| Crystal | Space group | Theory | Result |
|---|---|---|---|
| intermetallic Pt₂ZrIn | No. 194 | r²SCAN | Drude plasma energy ħΩ_p 4.45 eV; rms band velocity at the Fermi level 5.24 ×10⁵ m/s; interconnect figure of merit ρλ 13.8 ×10⁻¹⁶ Ω m²; ω_p,min 3.82 eV; plasma frequency along the direction where it is highest 4.74 eV; resistivity–mean free path product along the best axis 12.7 ×10⁻¹⁶ Ω m² |
| yttrium iridium platinum germanide Y₂IrPt₃Ge₄ | No. 115 | r²SCAN | Drude plasma energy ħΩ_p 4.46 eV; rms band velocity at the Fermi level 5.64 ×10⁵ m/s; interconnect figure of merit ρλ 14.6 ×10⁻¹⁶ Ω m²; ω_p,min 4.45 eV; plasma frequency along the direction where it is highest 4.47 eV; resistivity–mean free path product along the best axis 14.4 ×10⁻¹⁶ Ω m² |
| zirconium niobium ruthenium boride Zr₃Nb₃Ru₁₀B₄ | No. 38 | r²SCAN | Drude plasma energy ħΩ_p 2.33 eV; rms band velocity at the Fermi level 3.68 ×10⁵ m/s; interconnect figure of merit ρλ 35.0 ×10⁻¹⁶ Ω m²; ω_p,min 2.04 eV; plasma frequency along the direction where it is highest 2.80 eV; resistivity–mean free path product along the best axis 23.0 ×10⁻¹⁶ Ω m² |
| intermetallic VZn₅ | No. 65 | r²SCAN | Drude plasma energy ħΩ_p 3.51 eV; rms band velocity at the Fermi level 4.59 ×10⁵ m/s; interconnect figure of merit ρλ 20.2 ×10⁻¹⁶ Ω m²; ω_p,min 2.99 eV; plasma frequency along the direction where it is highest 4.18 eV; resistivity–mean free path product along the best axis 14.6 ×10⁻¹⁶ Ω m² |
| intermetallic La₈RhAg₂ | No. 12 | r²SCAN | Drude plasma energy ħΩ_p 2.43 eV; rms band velocity at the Fermi level 2.54 ×10⁵ m/s; interconnect figure of merit ρλ 22.9 ×10⁻¹⁶ Ω m²; ω_p,min 2.10 eV; plasma frequency along the direction where it is highest 2.59 eV; resistivity–mean free path product along the best axis 20.4 ×10⁻¹⁶ Ω m² |
| lanthanum cobalt nickel phosphide LaCoNiP₂ | No. 119 | r²SCAN | Drude plasma energy ħΩ_p 3.98 eV; rms band velocity at the Fermi level 4.73 ×10⁵ m/s; interconnect figure of merit ρλ 15.7 ×10⁻¹⁶ Ω m²; ω_p,min 3.75 eV; plasma frequency along the direction where it is highest 4.09 eV; resistivity–mean free path product along the best axis 15.4 ×10⁻¹⁶ Ω m² |
| scandium manganese germanide ScMn₂Ge₂ | No. 139 | r²SCAN | Drude plasma energy ħΩ_p 2.41 eV; rms band velocity at the Fermi level 2.32 ×10⁵ m/s; interconnect figure of merit ρλ 21.3 ×10⁻¹⁶ Ω m²; ω_p,min 2.06 eV; plasma frequency along the direction where it is highest 2.57 eV; resistivity–mean free path product along the best axis 19.3 ×10⁻¹⁶ Ω m² |
| tantalum niobium carbide Ta₂Nb₂C₃ | No. 12 | r²SCAN | Drude plasma energy ħΩ_p 4.37 eV; rms band velocity at the Fermi level 4.87 ×10⁵ m/s; interconnect figure of merit ρλ 13.3 ×10⁻¹⁶ Ω m²; ω_p,min 3.91 eV; plasma frequency along the direction where it is highest 4.75 eV; resistivity–mean free path product along the best axis 11.8 ×10⁻¹⁶ Ω m² |
| intermetallic NpAl₂ | No. 227 | r²SCAN | Drude plasma energy ħΩ_p 2.98 eV; rms band velocity at the Fermi level 3.48 ×10⁵ m/s; interconnect figure of merit ρλ 21.0 ×10⁻¹⁶ Ω m² |
| Cu5ZnAl | Cmcm | r²SCAN | Drude plasma energy ħΩ_p 6.52 eV; rms band velocity at the Fermi level 8.63 ×10⁵ m/s; interconnect figure of merit ρλ 10.3 ×10⁻¹⁶ Ω m²; ω_p,min 6.41 eV; plasma frequency along the direction where it is highest 6.61 eV; resistivity–mean free path product along the best axis 10.0 ×10⁻¹⁶ Ω m² |
| intermetallic Pd₃Pt₃Zn | No. 176 | r²SCAN | Drude plasma energy ħΩ_p 3.33 eV; rms band velocity at the Fermi level 2.20 ×10⁵ m/s; interconnect figure of merit ρλ 12.1 ×10⁻¹⁶ Ω m²; ω_p,min 3.06 eV; plasma frequency along the direction where it is highest 3.82 eV; resistivity–mean free path product along the best axis 9.17 ×10⁻¹⁶ Ω m² |
| ordered Hf₀.₈Zr₀.₂Zn | No. 123 | r²SCAN | Drude plasma energy ħΩ_p 2.41 eV; rms band velocity at the Fermi level 4.34 ×10⁵ m/s; interconnect figure of merit ρλ 38.4 ×10⁻¹⁶ Ω m²; ω_p,min 2.28 eV; plasma frequency along the direction where it is highest 2.46 eV; resistivity–mean free path product along the best axis 37.3 ×10⁻¹⁶ Ω m² |
| lanthanum rhodium germanide La₃Rh₂Ge₄ | No. 12 | r²SCAN | Drude plasma energy ħΩ_p 2.89 eV; rms band velocity at the Fermi level 3.50 ×10⁵ m/s; interconnect figure of merit ρλ 22.4 ×10⁻¹⁶ Ω m²; ω_p,min 2.03 eV; plasma frequency along the direction where it is highest 3.60 eV; resistivity–mean free path product along the best axis 15.6 ×10⁻¹⁶ Ω m² |
| Sm2AlGe6 | C2/m | r²SCAN | Drude plasma energy ħΩ_p 3.11 eV; rms band velocity at the Fermi level 5.73 ×10⁵ m/s; interconnect figure of merit ρλ 32.4 ×10⁻¹⁶ Ω m²; ω_p,min 2.04 eV; plasma frequency along the direction where it is highest 3.66 eV; resistivity–mean free path product along the best axis 24.2 ×10⁻¹⁶ Ω m² |
| Y5Ru4In | P4/mmm | r²SCAN | Drude plasma energy ħΩ_p 5.29 eV; rms band velocity at the Fermi level 6.40 ×10⁵ m/s; interconnect figure of merit ρλ 11.7 ×10⁻¹⁶ Ω m²; ω_p,min 4.47 eV; plasma frequency along the direction where it is highest 5.66 eV; resistivity–mean free path product along the best axis 10.4 ×10⁻¹⁶ Ω m² |
| Dy₂B₄C | No. 71 | r²SCAN | Drude plasma energy ħΩ_p 4.48 eV; rms band velocity at the Fermi level 6.43 ×10⁵ m/s; interconnect figure of merit ρλ 17.1 ×10⁻¹⁶ Ω m²; ω_p,min 3.75 eV; plasma frequency along the direction where it is highest 4.98 eV; resistivity–mean free path product along the best axis 13.8 ×10⁻¹⁶ Ω m² |
| intermetallic Sc₄Mg₃Sn | No. 166 | r²SCAN | Drude plasma energy ħΩ_p 2.65 eV; rms band velocity at the Fermi level 2.99 ×10⁵ m/s; interconnect figure of merit ρλ 22.4 ×10⁻¹⁶ Ω m²; ω_p,min 2.63 eV; plasma frequency along the direction where it is highest 2.67 eV; resistivity–mean free path product along the best axis 21.9 ×10⁻¹⁶ Ω m² |
| Ta₃AsSe₃ | No. 176 | r²SCAN | Drude plasma energy ħΩ_p 1.62 eV; rms band velocity at the Fermi level 2.58 ×10⁵ m/s; interconnect figure of merit ρλ 52.1 ×10⁻¹⁶ Ω m²; ω_p,min 1.22 eV; plasma frequency along the direction where it is highest 2.21 eV; resistivity–mean free path product along the best axis 28.5 ×10⁻¹⁶ Ω m² |
| intermetallic HfNiPdZn | No. 216 | r²SCAN | Drude plasma energy ħΩ_p 5.50 eV; rms band velocity at the Fermi level 5.68 ×10⁵ m/s; interconnect figure of merit ρλ 9.46 ×10⁻¹⁶ Ω m² |
| Ag2Au4In | I4/mmm | r²SCAN | Drude plasma energy ħΩ_p 7.15 eV; rms band velocity at the Fermi level 11.4 ×10⁵ m/s; interconnect figure of merit ρλ 11.9 ×10⁻¹⁶ Ω m²; ω_p,min 7.04 eV; plasma frequency along the direction where it is highest 7.20 eV; resistivity–mean free path product along the best axis 11.8 ×10⁻¹⁶ Ω m² |
| intermetallic La₂CoInBi | No. 123 | r²SCAN+rVV10 | Drude plasma energy ħΩ_p 3.58 eV; rms band velocity at the Fermi level 5.38 ×10⁵ m/s; interconnect figure of merit ρλ 21.9 ×10⁻¹⁶ Ω m²; ω_p,min 3.24 eV; plasma frequency along the direction where it is highest 3.74 eV; resistivity–mean free path product along the best axis 20.1 ×10⁻¹⁶ Ω m² |
| intermetallic ZrCuZn | No. 187 | r²SCAN | Drude plasma energy ħΩ_p 4.82 eV; rms band velocity at the Fermi level 4.86 ×10⁵ m/s; interconnect figure of merit ρλ 10.7 ×10⁻¹⁶ Ω m²; ω_p,min 3.31 eV; plasma frequency along the direction where it is highest 6.91 eV; resistivity–mean free path product along the best axis 5.55 ×10⁻¹⁶ Ω m² |
| Mg5Ga5Al2 | C2/m | r²SCAN | Drude plasma energy ħΩ_p 6.32 eV; rms band velocity at the Fermi level 9.19 ×10⁵ m/s; interconnect figure of merit ρλ 12.0 ×10⁻¹⁶ Ω m²; ω_p,min 6.04 eV; plasma frequency along the direction where it is highest 6.53 eV; resistivity–mean free path product along the best axis 11.3 ×10⁻¹⁶ Ω m² |
| CaPd2Si2 | I4/mmm | r²SCAN | Drude plasma energy ħΩ_p 5.30 eV; rms band velocity at the Fermi level 6.07 ×10⁵ m/s; interconnect figure of merit ρλ 11.2 ×10⁻¹⁶ Ω m²; ω_p,min 5.17 eV; plasma frequency along the direction where it is highest 5.54 eV; resistivity–mean free path product along the best axis 11.0 ×10⁻¹⁶ Ω m² |
| Ba2Au4In3Sn | P-4m2 | r²SCAN | Drude plasma energy ħΩ_p 4.20 eV; rms band velocity at the Fermi level 5.63 ×10⁵ m/s; interconnect figure of merit ρλ 17.1 ×10⁻¹⁶ Ω m²; ω_p,min 2.63 eV; plasma frequency along the direction where it is highest 4.79 eV; resistivity–mean free path product along the best axis 13.0 ×10⁻¹⁶ Ω m² |
| intermetallic HoAgPb | No. 186 | r²SCAN | Drude plasma energy ħΩ_p 1.98 eV; rms band velocity at the Fermi level 5.44 ×10⁵ m/s; interconnect figure of merit ρλ 74.7 ×10⁻¹⁶ Ω m²; ω_p,min 1.39 eV; plasma frequency along the direction where it is highest 2.22 eV; resistivity–mean free path product along the best axis 61.7 ×10⁻¹⁶ Ω m² |
| intermetallic Nb₄VW₅ | No. 123 | r²SCAN | Drude plasma energy ħΩ_p 7.53 eV; rms band velocity at the Fermi level 7.42 ×10⁵ m/s; interconnect figure of merit ρλ 7.14 ×10⁻¹⁶ Ω m²; ω_p,min 6.76 eV; plasma frequency along the direction where it is highest 7.88 eV; resistivity–mean free path product along the best axis 6.47 ×10⁻¹⁶ Ω m² |
| intermetallic Y₈Pd₂Ag | No. 12 | r²SCAN | Drude plasma energy ħΩ_p 2.23 eV; rms band velocity at the Fermi level 2.31 ×10⁵ m/s; interconnect figure of merit ρλ 24.1 ×10⁻¹⁶ Ω m²; ω_p,min 1.83 eV; plasma frequency along the direction where it is highest 2.64 eV; resistivity–mean free path product along the best axis 17.5 ×10⁻¹⁶ Ω m² |
| SrIrSiN | No. 129 | r²SCAN | Drude plasma energy ħΩ_p 2.22 eV; rms band velocity at the Fermi level 5.42 ×10⁵ m/s; interconnect figure of merit ρλ 61.8 ×10⁻¹⁶ Ω m²; ω_p,min 0.90 eV; plasma frequency along the direction where it is highest 2.64 eV; resistivity–mean free path product along the best axis 45.5 ×10⁻¹⁶ Ω m² |
| Ba₄SbS₂ | No. 63 | r²SCAN+rVV10 | Drude plasma energy ħΩ_p 0.35 eV; rms band velocity at the Fermi level 1.64 ×10⁵ m/s; interconnect figure of merit ρλ 805 ×10⁻¹⁶ Ω m²; ω_p,min 0.31 eV; plasma frequency along the direction where it is highest 0.42 eV; resistivity–mean free path product along the best axis 688 ×10⁻¹⁶ Ω m² |
| AgZn8Ga2 | C2/m | r²SCAN | Drude plasma energy ħΩ_p 7.62 eV; rms band velocity at the Fermi level 11.6 ×10⁵ m/s; interconnect figure of merit ρλ 10.7 ×10⁻¹⁶ Ω m²; ω_p,min 5.65 eV; plasma frequency along the direction where it is highest 8.72 eV; resistivity–mean free path product along the best axis 8.50 ×10⁻¹⁶ Ω m² |
| yttrium nickel germanide Y₂Ni₅Ge₃ | No. 36 | r²SCAN | Drude plasma energy ħΩ_p 2.65 eV; rms band velocity at the Fermi level 2.43 ×10⁵ m/s; interconnect figure of merit ρλ 19.1 ×10⁻¹⁶ Ω m²; ω_p,min 2.17 eV; plasma frequency along the direction where it is highest 3.32 eV; resistivity–mean free path product along the best axis 12.3 ×10⁻¹⁶ Ω m² |